DFT results

| Crystal | Space group | System | Method | (010) surface energy γ for the lowest-energy termination at the gallium-rich limit [J/m²] | Work function of the most stable (010) termination in the Ga-rich limit [eV] |
|---|---|---|---|---|---|
| TiGaSi | Cmcm | face: (0 1 0), rich: Ga | DFT-r2SCAN | 1.13 | 3.99 |